[r2SCAN+rVV10 shifted to the HSE06 gap] Rb4LuSbCl12 (P4/mmm): refractive index at long wavelengths = 1.77, electronic permittivity = 3.13, refractive index at 589 nm = 1.84, birefringence at long wavelengths = 0.018, birefringence at 589 nm = 0.036, onset of direct absorption at 1 per μm = 2.43 eV
[r2SCAN shifted to the HSE06 gap] Rb2Ga4O7 (P-31m): refractive index at long wavelengths = 1.84, electronic permittivity = 3.39, refractive index at 589 nm = 1.87, birefringence at long wavelengths = 0.030, birefringence at 589 nm = 0.031, Abbe number = 45
[r2SCAN+U shifted to the HSE06 gap] AgFeF5 (C2/c): refractive index at long wavelengths = 1.75, electronic permittivity = 3.05, refractive index at 589 nm = 1.86, birefringence at long wavelengths = 0.290, birefringence at 589 nm = 0.395, Abbe number = 6.2
[r2SCAN+rVV10 shifted to the HSE06 gap] Cs3LaY2Se6 (C2/m): refractive index at long wavelengths = 2.25, electronic permittivity = 5.08, refractive index at 589 nm = 2.39, birefringence at long wavelengths = 0.070, birefringence at 589 nm = 0.097, Abbe number = 11